Calculated properties

Task: estimate the ωB97X-D3(BJ) result for the vapor-phase conversion of RhCl₃ to Rh(CH₃CH(CH₃)O)Cl₂ by protonolysis with CH₃CH(CH₃)OH (byproduct HCl).
Answer: r_H–Cl (new bond in product 2) 1.28 Å and Mayer's bond order for the new hydrogen-chlorine bond in the second-listed product 0.99

Task: estimate the ωB97X-D3(BJ) result for the reactant complex (RC) of the protolysis W(CH₃O)₃Cl₂(g) + CH₃OH(g) → W(CH₃O)₄Cl(g) + HCl(g) (multiplicity = 2).
Answer: H-Cl bond distance (bond that forms during the reaction) 2.51 Å and Mayer bond order of the H–Cl bond formed in the reaction 0.04

Q: What does ωB97X-D3(BJ) give for the reactant complex (RC) of the protolysis Ti(CH₃)(NH₂)Cl₂(g) + NH₃(g) → Ti(CH₃)(NH₂)₂Cl(g) + HCl(g) (multiplicity = 1)?
A: The H-Cl bond distance (bond that forms during the reaction) is 2.93 Å and the Mayer bond order of the H–Cl bond formed in the reaction is 0.00.

Task: estimate the ωB97X-D3(BJ) result for the VCl₄ + H₂O₂ → V(OOH)Cl₃ + HCl protolysis transition state in the gas phase (doublet reaction channel).
Answer: r_H–Cl (forming bond) 1.51 Å and Mayer bond order (MBO) of the H–Cl bond being formed 0.56

Task: estimate the ωB97X-D3(BJ) result for the MoCl₄ + CH₃CH₂OH → Mo(CH₃CH₂O)Cl₃ + HCl protolysis transition state in the gas phase (triplet pathway).
Answer: r_H–Cl (forming bond) 1.47 Å and Mayer bond order (MBO) of the H–Cl bond being formed 0.63

Q: What does ωB97X-D3(BJ) give for the reactant-complex minimum on the gas-phase potential energy surface for the protolysis HfCl₄ + HN(CH₃)₂ → Hf(N(CH₃)₂)Cl₃ + HCl (multiplicity = 1)?
A: The H-Cl bond distance (bond that forms during the reaction) is 3.05 Å and the Mayer bond order of the H–Cl bond formed in the reaction is 0.00.

Task: estimate the ωB97X-D3(BJ) result for the reactant complex (RC) of the protolysis WO₂(OH)Cl(g) + H₂O(g) → WO₂(OH)₂(g) + HCl(g) (multiplicity = 1).
Answer: H-Cl bond distance (bond that forms during the reaction) 2.72 Å and Mayer bond order of the H–Cl bond formed in the reaction 0.00

Task: estimate the ωB97X-D3(BJ) result for the reactant complex (RC) of the protolysis Mo(CH₃O)₂Cl₃(g) + CH₃OH(g) → Mo(CH₃O)₃Cl₂(g) + HCl(g) (multiplicity = 2).
Answer: H-Cl bond distance (bond that forms during the reaction) 2.39 Å and Mayer bond order of the H–Cl bond formed in the reaction 0.06

Q: What does ωB97X-V give for the transition state of the gas-phase silylation Ni(tmeda)Cl2 + SiH2Cl2 → Ni(SiHCl2)(tmeda)Cl + HCl (triplet path; tmeda: tetramethylethylenediamine)?
A: The r_H–Cl (forming bond) is 1.41 Å and the Mayer bond order (MBO) of the H–Cl bond being formed is 0.64.